Calculated properties

- V2Pd [P4/nmm]: r2SCAN resistivity times mean free path, ρλ (along c) 24.40 10⁻¹⁶ Ω m²
- Pb2CdS2Se [P-3m1]: HSE12s calculated smallest direct gap 1.257 eV
- AgHg2GaTe4 [I-42m], (001) in-plane biaxial strain of +2.4%: HSE06 calculated smallest direct gap 0.451 eV, energy relative to the unstrained cell 4.437 meV/atom, mean in-plane stress, positive in tension 1.027 GPa
- ZnBe4Se2Te3 [I-4m2]: PBEsol elastic constant C13 45.64 GPa, elastic constant C33 101.9 GPa, elastic constant C44 47.87 GPa, Poisson's ratio (Hill average) 0.247, longitudinal speed of sound in a polycrystal 4.785 km/s, transverse speed of sound in a polycrystal 2.773 km/s
- InPd [P63/mmc]: MACE-MPA-0 (machine-learned potential) volume 21 Å³/atom
- MgZn4S2Se3 [R3m]: r2SCAN+rVV10 mean electron mass 0.16 m_e
- PbGe9Si2 [P3m1]: PET-MAD-S 1.6 (machine-learned potential) (remark: without LO-TO splitting) top optical phonon 375 cm-1
- Ca2Pb3O8 [C2/m]: SevenNet-0 (machine-learned potential) energy of formation -1.6 eV/atom
- KCuS [Cmcm]: MACE-MPA-0 (machine-learned potential) bulk modulus 36 GPa
- YZnBC [P4/nmm]: PBEsol energy of formation -0.3 eV/atom
- Li2ZnBr3Cl [Cm]: r2SCAN highest zone-centre vibration of the computed cell 353.9 cm⁻¹, energy of mixing from Li2ZnBr4 and Li2ZnCl4 in the P-42m structure 1.75 meV/atom
- W2NbSb [P42/mmc]: r2SCAN density of states within about 0.2 eV of the Fermi level 0.493 states/eV per atom
- Zr3NiCu2Al3 [P-62m]: MACE-MPA-0 (machine-learned potential) (remark: without LO-TO splitting) top optical phonon 308 cm-1
- Y2NBi [P4/nmm], (110) in-plane biaxial strain of -2%: PBEsol density of states within about 0.2 eV of the Fermi level 0.123 states/eV per atom, energy relative to the unstrained cell 11.32 meV/atom, mean in-plane stress, positive in tension -4.137 GPa
- BaMoS4 [I41/a]: HSE06@PBE calculated band gap 2.0 eV
- BaInAu2Zn [I-4m2]: r2SCAN resistivity from phonons at 300 K (in the basal plane) 23.01 μΩ cm, resistivity from phonons at 300 K (along c) 50.68 μΩ cm, electron-phonon coupling constant λ 0.599, electrons' mean free path at 300 K 5.606 nm
- Ge3Si5 [R3m], uniaxial strain ε = +1.6% along [0001]: PBEsol (remark: without LO-TO splitting) top optical phonon 483 cm-1
- HgInPSe [R3m]: HSE06 volume 27 Å³/atom
- Pt2Mo-type VNi2 [Immm], (010) in-plane biaxial strain of -0.8%: PBEsol density of states within about 0.2 eV of the Fermi level 0.835 states/eV per atom, mean Fermi velocity 3.606 10⁵ m/s, energy relative to the unstrained cell 1.024 meV/atom, mean in-plane stress, positive in tension -1.875 GPa
- chalcopyrite copper indium selenide: HSE06 calculated band gap 0.9 eV; vs measured: band gap 1.04 eV (298 K)
- BeZn2S3 [R3m]: PET-OMat-S+D3(BJ) (machine-learned potential) (remark: without LO-TO splitting) top optical phonon 594 cm-1
- ScClI2 [Cm]: vdW-DF3-opt2 volume 40 Å³/atom
- Sn4GeTe5 [R-3m]: r2SCAN energy of formation -0.2 eV/atom
- ZrIr7 [Fm-3m]: OFR2 energy of formation -0.4 eV/atom